Computed values

When the metal atom (of those within 4 Å) whose 1s level changes most at an O vacancy (charge +2) in a-In–Ga–Zn–O with cation ratio In:Ga:Zn = 2:1:1 is calculated with HSE06 ΔSCF on r²SCAN geometries (remark: not checked against measurements; a learned potential made the glass; some sites include a lasting rearrangement of the glass), the 1σ spread of the In 3d core-level binding-energy shift over 17 sites where that atom is In is 0.40 eV.
When the nearest metal to an H on metal at an O vacancy holding one H (charge +1) in In2O3 with an amorphous structure is calculated with HSE06 ΔSCF on r²SCAN geometries (remark: not checked against measurements; a learned potential made the glass; some sites include a lasting rearrangement of the glass), the 1σ spread of the In 3d core-level binding-energy shift over 21 sites where that atom is In is 0.23 eV.
When a metal with a share of the trapped electrons at interstitial H (charge -1; with two electrons trapped on metals) in amorphous In-Ga-Zn oxide (In:Ga:Zn = 1:3:2) is calculated with HSE06 ΔSCF on r²SCAN geometries (remark: not checked against measurements; a learned potential made the glass; some sites may ionize in a larger cell; some sites include a lasting rearrangement of the glass; most sites are probably less stable than at charge +1), the 1σ spread of the In 3d core-level binding-energy shift over 27 sites where that atom is In is 0.32 eV.
When the nearest metal to an H on metal at interstitial H (charge -1) in a-In–Ga–Zn–O with cation ratio In:Ga:Zn = 3:2:1 is calculated with r²SCAN ΔSCF (remark: not checked against measurements; a learned potential made the glass; some sites aren't minima in HSE06; some sites include a lasting rearrangement of the glass; most sites probably have a lower form), the 1σ spread of the In 3d core-level binding-energy shift over 16 sites where that atom is In is 0.33 eV.
We ran LAK ΔSCF on r²SCAN geometries on the nearest metal to an H on metal at an O vacancy holding two H (charge +2) in a-In–Ga–Zn–O with cation ratio In:Ga:Zn = 4:1:1 (remark: not checked against measurements; a learned potential made the glass; some sites aren't minima in HSE06; some sites include a lasting rearrangement of the glass) and found that its 1σ spread of the In 3d core-level binding-energy shift over 6 sites where that atom is In is 0.19 eV.